r2SCAN+rVV10 gives W2O3(PO4)2 (space group P4_2/m, No. 84) a heat of formation of -2.3 eV per atom.
r2SCAN gives La2Bi4Al3Ir3O18 (space group P-3) a heat of formation of -2.0 eV per atom.
r2SCAN gives BiZnCl4 (space group P4/nnc) a heat of formation of -1.2 eV per atom.
r2SCAN predicts that Mg2SnO4 (space group Pnma, No. 62) has a heat of formation of -2.4 eV per atom.
r2SCAN+rVV10 predicts that Cu3ScTe3 (space group Imm2, No. 44) has a heat of formation of -0.5 eV per atom.
r2SCAN gives Zn4TiW3O12 (space group Cm, No. 8) a heat of formation of -2.1 eV per atom.
r2SCAN+rVV10 gives HfTe3 (space group P2_1/m, No. 11) a heat of formation of -0.7 eV per atom.
vdW-DF3-opt2 gives CsCu2Sb (space group P42_12, No. 90) a heat of formation of -0.2 eV per atom.
r2SCAN gives Tl2In3Re5O20 (space group C2/c, No. 15) a heat of formation of -1.6 eV per atom.
r2SCAN predicts that ScW2Mo (space group F-43m, No. 216) has a heat of formation of 0.2 eV per atom.
r2SCAN gives CsHf2N3 (space group P-3m1) a heat of formation of -1.5 eV per atom.
r2SCAN gives La4Si4O5N6 (space group P2_13, No. 198) a heat of formation of -2.4 eV per atom.
r2SCAN gives Mo3NiPt2 (space group Pmma, No. 51) a heat of formation of -0.2 eV per atom.
r2SCAN+rVV10 predicts that BiSnTe3 (space group R3m, No. 160) has a heat of formation of -0.2 eV per atom.
r2SCANh gives ZnIn2SnSb4 (space group I-42m) a heat of formation of -0.2 eV per atom.
r2SCAN gives Mn8Ir9Au5Al4 (space group Amm2, No. 38) a heat of formation of -0.6 eV per atom.
r2SCAN+rVV10 gives U2V2O9(SeO4)2 (space group P-1) a heat of formation of -2.1 eV per atom.
r2SCAN+rVV10 predicts that CsCuTiSeS2 (space group Cmc21) has a heat of formation of -1.3 eV per atom.
Experimentally, TeO3 (R-3c) has a formation enthalpy of -348 kJ/mol (298 K). r2SCANh gives TeO3 (space group R-3c) a heat of formation of -0.9 eV per atom.
r2SCAN predicts that Mg2GeSeBr2Cl2 (space group P3m1, No. 156) has a heat of formation of -1.5 eV per atom.
r2SCAN gives pyrochlore La2Hf2O7 (space group Fd-3m, No. 227) a heat of formation of -3.8 eV per atom.
r2SCAN gives Cu2CdGe3S8 (space group P1, No. 1) a heat of formation of -0.4 eV per atom.
r2SCAN+rVV10 predicts that Y2Bi4O8Te (space group I4/mmm) has a heat of formation of -2.1 eV per atom.
r2SCAN predicts that Co3NiSi8 (space group I4/mmm) has a heat of formation of -0.4 eV per atom.